Within r²SCAN+rVV10 and r²SCAN, Y4AgBiS8 (R3m) is found to have a ν of the strongest IR band of 208 cm^-1, a highest infrared intensity among the vibrational modes of 1823 km/mol, a total infrared intensity of 6611 km/mol and a wavenumber of the highest-lying longitudinal polar phonon of 352 cm^-1.
AgAu2F12 (P-1) was studied in r²SCAN+rVV10, where its magnetization M equals 0.00 μB/atom.
InS (R3m) was studied in DFT-r2SCAN, where its powder SHG coefficient equals 63.7 pm/V, its d_max for E(2ω) ∥ E(ω) equals 96.7 pm/V and its Miller δ equals 0.081 pm/V.
GaAlO3 (Pna21) was studied in DFT-r2SCAN, where its largest component of the Pockels tensor equals 0.88 pm/V, its largest EO figure of merit n³r equals 5.62 pm/V and its max. EO figure of merit n³r/εr (εr parallel to the field) equals 0.39 pm/V.
Within DFT-r2SCAN, BaSi2O2N2 (Cmc21) is found to have a refractive index for light polarized along the a axis of 1.876, a refractive index for polarisation parallel to the b-axis of 1.882 and a n (E ∥ c) of 1.925.
Within DFT-r2SCAN, Y3CuSnS7 (P63) (at a temperature of 300 K) is found to have an intragranular κ_lat along the a axis (grain size 100 nm) of 0.89 W/m-K, a lattice thermal conductivity κL of an individual 100 nm crystallite along the b axis of 0.89 W/m-K and a c-axis κph within one 100 nm crystallite of 1.1 W/m-K.
Within HSE06+SOC, SrAg2GeSe4 (I222) is found to have an intrinsic Saa(600 K) of -53 μV/K, an intrinsic Saa(900 K) of -29 μV/K, an undoped b-axis Seebeck coefficient at 600 K of 66 μV/K, an undoped b-axis Seebeck coefficient at 900 K of 73 μV/K, a thermoelectric power of the undoped crystal parallel to the c axis at 600 K of -276 μV/K and a thermoelectric power of the undoped crystal parallel to the c axis at 900 K of -200 μV/K.
Within r²SCAN+U and HSE06, MnFe(PO4)2 (Pmc21) is found to have an elastic tensor component C11 of 172 GPa, an elastic tensor component C12 of 9.1 GPa, an elastic tensor component C13 of -2.8 GPa, an elastic tensor component C22 of 123 GPa, an elastic tensor component C23 of 37.4 GPa and an elastic tensor component C33 of 149 GPa.